DFT results

With N12, we obtain for LiCaIrH6 (F-43m) (remark: without LO-TO splitting) a maximum zone-center phonon frequency (no LO-TO splitting) of 2104 cm^-1.
Calculations on Ta2NbWRu2 (Cmmm, no. 65) (at 20 GPa) with hybrid DFT (HSE06) (remark: without LO-TO splitting) yield a maximum zone-center phonon frequency (no LO-TO splitting) of 276 cm^-1.